| compound | symmetry | case | method | remark | total spin moment per cell [μB] | largest single-site spin moment (m_max) [μB] |
|---|---|---|---|---|---|---|
| Cd6SSe5 | Cm | neutral Cd vacancy (site 4 of 6), 24-atom cell | DFT-PBEsol | doubtful: it relaxed to a cell whose proportions differ from the given one's by over 8% | 0.540 | 0.087 |